First-principles data

We ran PW91 on TaNb3C4 in C2/m (at 1.5 GPa) and found that its average DOS within approximately ±0.2 eV of the Fermi level is 0.364 states/eV per atom. When a sheet of TaNbMo2Se8 (-0.75% uniaxial strain in its plane, at right angles to a shortest lattice vector) is calculated with r²SCAN, the average DOS within approximately ±0.2 eV of the Fermi level is 0.496 states/eV per atom, the strain energy per atom is 0.647 meV/atom and the uniaxial stress (tension positive) is -0.774 N/m.